{"formula": "Si-doped wurtzite AlN with Si on 6.25% of cation sites and charge-compensating vacancies on 2.08% of cation sites", "case": "(0001) film at +2% biaxial strain, one quasi-random Al44Si3N48 cell, uniform polarization reversal through the layered hexagonal structure", "xc": "DFT-LDA", "remark": "the same calculation in r2SCAN+rVV10 missed its lab check; real films switch at far lower fields", "intrinsic coercive field for forward switching, from the steepest slope of the energy path [MV/cm]": 25.3, "ideal coercive field from the steepest point of the switching energy profile, backward [MV/cm]": 25.5}